Simulation summary

rhombohedral ScCuO2, Nb_{Sc}, 1 in 7
functional: MGGAC
remark: doubtful
net spin magnetic moment per cell: 2.008 Bohr magnetons
highest spin moment of any atom: 1.350 Bohr magnetons

Co3Pd in I4/mmm, No. 139, (1 0 0) face, 7.2 Å film
functional: TM
remark: doubtful: it includes the strain energy of another functional's geometry
surface energy: 2.62 J m⁻²